Task: estimate the LDA result for layered hexagonal (held flat) AlN with Mg on 12.5% of the cation sites and compensating vacancies on 4.17% of the N sites (stress-free, one quasi-random Al42Mg6N46 cell) (remark: not checked against measurements).
Answer: a-axis lattice constant 3.317 Å and lattice constant c 4.120 Å

Task: estimate the r²SCAN+rVV10 result for rock salt AlN with Fe on 4.17% of the cation sites (stress-free, one quasi-random Al46Fe2N48 cell) (remark: not checked against measurements).
Answer: a-axis lattice constant 4.045 Å

Q: What does r2SCAN give for (Zn, Hf) co-doped layered hexagonal Al₀.₆₇Sc₀.₃₃N with 2.08% Zn and 2.08% Hf on the cation sites, layers held flat (fully relaxed, single Al₃₀Sc₁₆HfZnN₄₈ SQS) (remark: not checked against measurements)?
A: The a-axis lattice constant is 3.444 Å and the lattice constant c is 4.315 Å.

Task: estimate the r²SCAN+rVV10 result for Gd-doped polar orthorhombic HfO₂ (Pca2₁) with Gd on 12.5% of cation sites and charge-compensating vacancies on 3.12% of O sites ((111) film, equibiaxial strain 0%, one SQS realization, cell contents Hf₂₈Gd₄O₆₂) (remark: not checked against measurements).
Answer: a-axis lattice constant 5.250 Å, b-axis length 5.074 Å and lattice constant c 5.125 Å

Task: estimate the r²SCAN+rVV10 result for layered hexagonal (held flat) Zn0.67Mg0.33O with Zr on 4.17% of the cation sites and compensating vacancies on 4.17% of the cation sites (stress-free, one quasi-random Zn28Mg16Zr2O48 cell) (remark: not checked against measurements).
Answer: a-axis lattice constant 3.449 Å and lattice constant c 4.371 Å

Task: estimate the PBEsol result for NaCl-type GaN with 16.7% Be and 16.7% Ge substitution on the cation sublattice (fully relaxed, single Ga₃₂Be₈Ge₈N₄₈ SQS) (remark: not checked against measurements).
Answer: a-axis lattice constant 4.207 Å

Q: What does LDA give for (Mg, Sn) co-doped layered hexagonal GaN with 4.17% Mg and 4.17% Sn on the cation sites, layers held flat (fully relaxed, single Ga₄₄Mg₂Sn₂N₄₈ SQS) (remark: not checked against measurements)?
A: The a-axis lattice constant is 3.303 Å and the lattice constant c is 4.668 Å.

Task: estimate the PBEsol result for (Ca, Zr) co-doped layered hexagonal AlN with 16.7% Ca and 16.7% Zr on the cation sites, layers held flat (pinned to the wurtzite polymorph's (0001) surface mesh, biaxial in-plane strain of -2%, cation disorder from a single Al₃₂Ca₈Zr₈N₄₈ SQS) (remark: not checked against measurements).
Answer: a-axis lattice constant 3.244 Å and lattice constant c 4.767 Å

Task: estimate the r²SCAN+rVV10 result for NaCl-type AlN with 37.5% Mg and 12.5% W substitution on the cation sublattice (fully relaxed, single Al₂₄Mg₁₈W₆N₄₈ SQS) (remark: not checked against measurements).
Answer: a-axis lattice constant 4.194 Å

Q: What does PBEsol give for zinc blende Zn₀.₆₇Mg₀.₃₃O doped with Sc on 8.33% of cation sites, charge-compensated by cation vacancies on 4.17% of cation sites (fully relaxed, single Zn₂₆Mg₁₆Sc₄O₄₈ SQS) (remark: not checked against measurements)?
A: The a-axis lattice constant is 4.582 Å.

Task: estimate the HSE06 result for Tm-doped polar orthorhombic Hf₀.₅Zr₀.₅O₂ (Pca2₁) with Tm on 12.5% of cation sites and charge-compensating vacancies on 3.12% of O sites (fully relaxed, single Hf₁₄Zr₁₄Tm₄O₆₂ SQS) (remark: not checked against measurements).
Answer: a-axis lattice constant 5.259 Å, b-axis length 5.080 Å and lattice constant c 5.127 Å

Task: estimate the r2SCAN result for cubic zinc-blende GaN with 4.17% of the cations substituted by Ca and 4.17% by Sn (fully relaxed, single Ga₄₄Ca₂Sn₂N₄₈ SQS) (remark: not checked against measurements).
Answer: a-axis lattice constant 4.548 Å

Task: estimate the r²SCAN+rVV10 result for cubic zinc-blende Al₀.₆₇Sc₀.₃₃N with 4.17% of the cations substituted by Mg and 4.17% by Si (fully relaxed, single Al₂₈Sc₁₆Si₂Mg₂N₄₈ SQS) (remark: not checked against measurements).
Answer: a-axis lattice constant 4.534 Å